Task: estimate the r2SCAN result for a (11-20)-oriented rhombohedral Ni4PdPt2 surface (#160) (t_film = 5.3 Å).
Answer: net magnetic moment μ 0.67 μ_B/atom

Q: What does r2SCAN give for a (110)-oriented tetragonal CuNi4Pt5 surface (#123) (t_film = 5.7 Å)?
A: The net magnetic moment μ is 0.62 μ_B/atom.

Q: What does r²SCAN+rVV10 give for a (110)-oriented monoclinic NiY2F8 surface (#12) (t_film = 5.5 Å)?
A: The net magnetic moment μ is 0.18 μ_B/atom.

Task: estimate the r2SCAN result for the (010) surface of Fe3B4 (Immm) (7.4 Å film).
Answer: net magnetic moment μ 0.67 μ_B/atom

Q: What does r²SCAN+rVV10 give for a (110)-oriented cubic CrCs2F6 surface (#225) (t_film = 6.3 Å)?
A: The net magnetic moment μ is 0.22 μ_B/atom.

Q: What does HSE06 give for the (110) surface of Fe2Ni3Cu (P4/mmm) (10.5 Å film)?
A: The net magnetic moment μ is 1.46 μ_B/atom.

Task: estimate the HSE12s result for tetragonal Ni4GdAs2 (#136).
Answer: net magnetic moment μ 1.42 μ_B/atom

Task: estimate the HSE12s result for monoclinic Ir4Co4RhTi3 (#10) (remark: doubtful: the cell isn't fully relaxed).
Answer: net magnetic moment μ 0.70 μ_B/atom

Task: estimate the HSE06 result for a (010)-oriented orthorhombic Al5NiRh6 surface (#65) (t_film = 6.3 Å).
Answer: net magnetic moment μ 0.16 μ_B/atom

Task: estimate the r2SCAN result for a (11-20)-oriented trigonal Cu2Ni3Co surface (#156) (t_film = 6.2 Å).
Answer: net magnetic moment μ 0.69 μ_B/atom

Task: estimate the HSE06 result for a (010)-oriented α-copper pyrovanadate surface (t_film = 10.2 Å) (remark: not the ground state).
Answer: net magnetic moment μ 0.18 μ_B/atom

Q: What does TASK give for monoclinic Pt2Co2Pd4Fe (#12)?
A: The net magnetic moment μ is 1.09 μ_B/atom.

Task: estimate the HSE12 result for tetragonal Co2PdIrSi2 (#99) (remark: doubtful: it relaxed to a cell whose proportions differ from the given one's by over 8%).
Answer: net magnetic moment μ 0.52 μ_B/atom

Q: What does r2SCAN give for a (101)-oriented tetragonal manganese aluminum surface (#123) (t_film = 8.5 Å)?
A: The net magnetic moment μ is 1.44 μ_B/atom.

Task: estimate the r2SCAN result for orthorhombic Zn2Au2Pd3Ni (#69).
Answer: net magnetic moment μ 0.09 μ_B/atom

Task: estimate the PBEsol result for VCrPt6 (P4/mmm).
Answer: net magnetic moment μ 0.48 μ_B/atom

Task: estimate the r2SCAN result for a (010)-oriented monoclinic Al4Cu2Co surface (#8) (t_film = 4.1 Å).
Answer: net magnetic moment μ 0.20 μ_B/atom

Task: estimate the r2SCAN result for a (110)-oriented monoclinic IrRb2O2F4 surface (#12) (t_film = 10.3 Å).
Answer: net magnetic moment μ 0.11 μ_B/atom

Task: estimate the PBEsol result for a (100) surface slab of CoIr3 (film thickness ~8 Å) (remark: doubtful).
Answer: net magnetic moment μ 0.46 μ_B/atom

Q: What does HSE06 give for scheelite-type gadolinium vanadate?
A: The net magnetic moment μ is 1.17 μ_B/atom.

Q: What does HSE06 give for a (100)-oriented tetragonal Ni3Mn surface (#139) (t_film = 3.5 Å)?
A: The net magnetic moment μ is 1.79 μ_B/atom.

Task: estimate the HSE06 result for the (11-20) surface of CaPuO4 (R-3m) (7.7 Å film).
Answer: net magnetic moment μ 0.33 μ_B/atom

Q: What does TASK give for the (100) surface of UIr2Si2 (P4/nmm) (4.1 Å film) (remark: not the ground state)?
A: The net magnetic moment μ is 0.45 μ_B/atom.

Q: What does r2SCAN give for Fe6Co5NiPt2 (Amm2)?
A: The net magnetic moment μ is 2.02 μ_B/atom.